{"compound": "nickel (Ni)", "system": "at 600 K", "method": "DFT-r2SCAN", "median phonon mean free path for heat conduction [nm]": 8.8, "thermal-conductivity-weighted median phonon group velocity [km s⁻¹]": 2.7, "median heat-carrier lifetime [ps]": 2.6}